DFT results

According to HSE06 hybrid DFT, AuHgSI (Pbcm, no. 57) has a calculated band-gap energy of 2.5 eV.
According to DD-r²SCANH with spin-orbit coupling, SrBeScF7 (P2_1/m) has a calculated band-gap energy of 13.0 eV.
At the r2SCAN meta-GGA level, Ni$_{3}$In$_{2}$S$_{2}$ (nickel indium sulfide) (P$\bar{3}$m1, no. 164) (treated as non-magnetic) shows a calculated band-gap energy of 0.0 eV.
At the DFT (PBE) level, EuIBr (Pnma, no. 62) shows a calculated band-gap energy of 0.9 eV.